At the LAK on r²SCAN geometries level, an O atom (bonded to 1 Ga and 3 Zn at 1.95 to 2.02 Å) in a-Ga-Zn-O (cation ratio Ga:Zn = 1:5) (defect-free quenched configuration #3) (remark: such values missed their lab check; a learned potential made the glass) shows an electric quadrupole coupling constant C_Q of the O-17 nucleus of -1.34 MHz.
At the HSE06 on r²SCAN geometries level, an O atom (bonded to 2 Ga; 3.46 Å from the defect) at interstitial H (charge -1; as a hydroxyl; nearest metals Ga at 2.3 Å, Zn at 2.5 Å, In at 2.6 Å, Ga at 3.1 Å and In at 3.1 Å) in non-crystalline In–Ga–Zn oxide with [In]:[Ga]:[Zn] = 2:3:1 (remark: such values missed their lab check; a learned potential made the glass; metals trap two of the electrons, and in HSE06 such forms are almost never as stable as charge +1; includes a lasting rearrangement of the glass) shows an electric quadrupole coupling constant C_Q of the O-17 nucleus of -6.13 MHz.
According to HSE06 on r²SCAN geometries, an O atom (bonded to 1 In, 1 Ga and 1 Zn; 3.66 Å from the defect) at interstitial H (charge -1; as a hydroxyl; nearest metals Zn at 2.6 Å, In at 2.7 Å, Ga at 3.4 Å, Ga at 3.5 Å and Zn at 3.6 Å) in low-density non-crystalline InGaZnO4 (mass density 5.24 g/cm³) (remark: such values missed their lab check; a learned potential made the glass; metals trap two of the electrons, and in HSE06 such forms are almost never as stable as charge +1; includes a lasting rearrangement of the glass) has an electric quadrupole coupling constant C_Q of the O-17 nucleus of 2.47 MHz.
According to DFT (r2SCAN), an O atom (bonded to 2 In and 2 Zn; 3.09 Å from the defect) at an O vacancy holding one H (charge -1; as H on metal; the missing O was bonded to 1 In and 3 Zn; nearest metals Zn at 1.7 Å, In at 1.8 Å, Zn at 2.2 Å, Zn at 2.5 Å and Zn at 3.5 Å) in amorphous In-Ga-Zn oxide (In:Ga:Zn = 1:1:2) (remark: such values missed their lab check; a learned potential made the glass; it may ionize in a larger cell; metals trap two of the electrons, and in HSE06 such forms are almost never as stable as charge +1) has an electric quadrupole coupling constant C_Q of the O-17 nucleus of -2.71 MHz and an EFG tensor asymmetry of 0.73.
At the LAK on r²SCAN geometries level, an O atom (bonded to 1 In, 1 Ga and 2 Zn; 2.69 Å from the defect) at an O vacancy holding one H (charge +1; as H on metal; the missing O was bonded to 2 In, 1 Ga and 1 Zn; nearest metals Ga at 1.9 Å, In at 2.3 Å, Zn at 2.5 Å, In at 2.7 Å and In at 3.9 Å) in non-crystalline In–Ga–Zn oxide with [In]:[Ga]:[Zn] = 4:1:1 (remark: such values missed their lab check; a learned potential made the glass) shows an electric quadrupole coupling constant C_Q of the O-17 nucleus of -3.42 MHz.
At the HSE06 on r²SCAN geometries level, an O atom (bonded to 4 In; 2.91 Å from the defect) at an O vacancy (charge 0; the missing O was bonded to 3 In; nearest metals In at 2.3 Å, In at 2.3 Å, In at 2.4 Å, In at 2.8 Å and In at 3.2 Å) in a-In-Zn-O (cation ratio In:Zn = 5:1) (remark: such values missed their lab check; a learned potential made the glass) shows an electric quadrupole coupling constant C_Q of the O-17 nucleus of 2.57 MHz.
At the DFT (r2SCAN) level, an O atom (bonded to 2 In and 1 Ga; 2.78 Å from the defect) at an O vacancy (charge +2; the missing O was bonded to 3 In and 1 Ga; nearest metals Ga at 2.3 Å, In at 2.3 Å, In at 2.4 Å, In at 2.7 Å and Ga at 2.9 Å) in a-In-Ga-O (cation ratio In:Ga = 1:2) (remark: such values missed their lab check; a learned potential made the glass) shows an electric quadrupole coupling constant C_Q of the O-17 nucleus of 6.39 MHz and an EFG tensor asymmetry of 0.84.
At the DFT (r2SCAN) level, an O atom (bonded to 3 Ga; 1.77 Å from the defect) at interstitial H (charge -1; as a hydroxyl; nearest metals Ga at 2.4 Å, Ga at 2.5 Å, In at 2.6 Å, Ga at 3.0 Å and Ga at 3.1 Å) in a-In-Ga-O (cation ratio In:Ga = 1:5) (remark: such values missed their lab check; a learned potential made the glass; metals trap two of the electrons, and in HSE06 such forms are almost never as stable as charge +1) shows an electric quadrupole coupling constant C_Q of the O-17 nucleus of 4.30 MHz and an EFG tensor asymmetry of 0.60.
At the DFT (r2SCAN) level, an O atom (bonded to 2 Ga; 3.05 Å from the defect) at an O vacancy holding one H (charge -1; as H on metal; the missing O was bonded to 3 Ga; nearest metals Ga at 1.6 Å, Ga at 1.9 Å, Ga at 2.1 Å, Ga at 3.2 Å and Ga at 3.4 Å) in glassy Ga2O3 (remark: such values missed their lab check; a learned potential made the glass; metals trap two of the electrons) shows an electric quadrupole coupling constant C_Q of the O-17 nucleus of -6.15 MHz and an EFG tensor asymmetry of 0.53.
At the HSE06 on r²SCAN geometries level, an O atom (bonded to 4 Zn; 3.43 Å from the defect) at interstitial H (charge +1; as a hydroxyl; nearest metals Ga at 2.5 Å, Zn at 2.6 Å, Zn at 2.7 Å, Ga at 2.8 Å and Zn at 3.0 Å) in amorphous Ga-Zn oxide (Ga:Zn = 1:2) (remark: such values missed their lab check; a learned potential made the glass; includes a lasting rearrangement of the glass) shows an electric quadrupole coupling constant C_Q of the O-17 nucleus of -1.13 MHz.
At the HSE06 on r²SCAN geometries level, an O atom (bonded to 3 In and 1 Ga; 3.71 Å from the defect) at an O vacancy holding one H (charge -1; as H on metal; the missing O was bonded to 1 In and 2 Ga; nearest metals Ga at 1.7 Å, Ga at 1.9 Å, In at 1.9 Å, In at 3.2 Å and In at 3.3 Å) in a-In-Ga-O (cation ratio In:Ga = 2:1) (remark: such values missed their lab check; a learned potential made the glass; it may ionize in a larger cell; metals trap two of the electrons, and in HSE06 such forms are almost never as stable as charge +1; the sign means little, as η is near 1) shows an electric quadrupole coupling constant C_Q of the O-17 nucleus of -2.29 MHz.
At the LAK on r²SCAN geometries level, an O atom (bonded to 3 In and 1 Zn at 2.03 to 2.35 Å) in amorphous In-Ga-Zn oxide (In:Ga:Zn = 10:1:1) (defect-free, quenched sample 6) (remark: such values missed their lab check; a learned potential made the glass) shows an electric quadrupole coupling constant C_Q of the O-17 nucleus of 1.36 MHz.
According to LAK on r²SCAN geometries, an O atom (bonded to 1 Ga and 2 Zn; to 1 Ga and 3 Zn without the defect; 2.84 Å from the defect) at an O vacancy holding two H (charge +2; as one H on metal and a hydroxyl; the missing O was bonded to 2 Ga and 1 Zn; nearest metals Ga at 1.8 Å, Zn at 2.2 Å, Ga at 2.9 Å, Zn at 3.1 Å and Ga at 3.2 Å) in a-Ga-Zn-O (cation ratio Ga:Zn = 1:1) (remark: such values missed their lab check; a learned potential made the glass) has an electric quadrupole coupling constant C_Q of the O-17 nucleus of 4.70 MHz.
According to HSE06 on r²SCAN geometries, an O atom (bonded to 2 Ga and 2 Zn; 2.91 Å from the defect) (the higher in coupling of 2 such) at an O vacancy holding one H (charge +1; as H on metal; the missing O was bonded to 3 Ga; nearest metals Ga at 1.6 Å, Ga at 2.7 Å, Ga at 3.2 Å, Ga at 3.4 Å and Zn at 3.4 Å) in a-Ga-Zn-O (cation ratio Ga:Zn = 2:1) (remark: such values missed their lab check; a learned potential made the glass) has an electric quadrupole coupling constant C_Q of the O-17 nucleus of 2.46 MHz.
At the HSE06 on r²SCAN geometries level, an O atom (bonded to 2 Ga and 1 Zn; 2.80 Å from the defect) at interstitial H (charge +1; as a hydroxyl; nearest metals Ga at 2.3 Å, Zn at 2.4 Å, Zn at 2.4 Å, Ga at 2.7 Å and Zn at 2.7 Å) in non-crystalline In–Ga–Zn oxide with [In]:[Ga]:[Zn] = 1:3:2 (remark: such values missed their lab check; a learned potential made the glass) shows an electric quadrupole coupling constant C_Q of the O-17 nucleus of 6.54 MHz.
At the r²SCAN with semicore states level, an O atom (bonded to 1 In and 3 Zn at 1.95 to 2.16 Å) in a-In-Zn-O (cation ratio In:Zn = 1:5) (defect-free quenched configuration #3) (remark: such values missed their lab check; a learned potential made the glass) shows an electric quadrupole coupling constant C_Q of the O-17 nucleus of 1.26 MHz.